DFT results

At the r²SCAN level, a dilute P solute in TaV2C (space group Cmcm) shows a heat of solution of P on C's site of -2.39 eV, a heat of solution of P on C's site at saturation of 0.34 eV and a change of volume by one atom of P on C's site of 8.5 Å³.

At the r²SCAN level, the dilute limit of P doping in Hf₅Al₂C₃ (space group No. 166) shows a heat of solution of P on C's site of -1.36 eV, a heat of solution of P on C's site at saturation of 1.37 eV and a change of volume by one atom of P on C's site of 9.7 Å³.

At the r²SCAN level, the dilute limit of P doping in TiNb₃C₄ (space group No. 65) shows a heat of solution of P on C's site of 1.20 eV, a heat of solution of P on C's site at saturation of 2.23 eV and a change of volume by one atom of P on C's site of 9.9 Å³.

At the r²SCAN level, the dilute limit of P doping in HfNb₅C₆ (space group No. 12) shows a heat of solution of P on C's site of 1.31 eV, a heat of solution of P on C's site at saturation of 2.34 eV and a change of volume by one atom of P on C's site of 10.5 Å³.